Simulation summary

PBEsol ΔSCF on r2SCAN+rVV10 geometries predicts that an N atom (in H3N2; bonded to H and N, and to 2 Cu of the surface) of the adsorbed product of the step N2H4 → NHNH2* + H* (N2H4 dissociates at a bond to H) on Cu(100) (clean surface) (coverage 0.99 per nm²) (remark: not checked against measurements; the product may have lower forms) has a N 1s binding energy shift with respect to N bound to 2 H and another N in gaseous N2H4 (adsorbate-free surface's work function added) of -2.46 eV.
PBEsol ΔSCF on r2SCAN+rVV10 geometries gives an N atom (in C6H4N3; bonded to C and N, and to Hf of the surface) of reacted benzotriazole (split into C6H4N3 (on Hf) and H (on O)) on clean m-HfO2(-111) (coverage 0.76 per nm²) (remark: not checked against measurements; other products may be lower) a core-level N 1s binding-energy shift (relative to N bonded to N and C in gaseous benzotriazole) of -0.74 eV.
PBEsol ΔSCF on HSE06 geometries predicts that an N atom (bonded to 1 H at 1.02 Å and 3 Ga at 1.93 to 1.95 Å; bonded to the added H; 0.9 Å into the GaN from the interface at the N face (000-1) of GaN) at interstitial H (charge +1; 0.2 Å into the amorphous Si3N4 from the interface at the N face (000-1) of GaN) in a stack of GaN/Si3N4 heterostructure formed on the polar surfaces of GaN (remark: atoms' shifts narrowly missed their lab check; one small model of the interface) has a N 1s XPS chemical shift relative to the average binding energy inside defect-free GaN of 1.33 eV, a N 1s binding energy shift due to initial-state effects, relative to the line averaged over the GaN interior before the defect is introduced of 0.79 eV and a core-hole screening term in the nitrogen 1s photoemission shift from the mean line inside the GaN before the defect is introduced of 0.54 eV.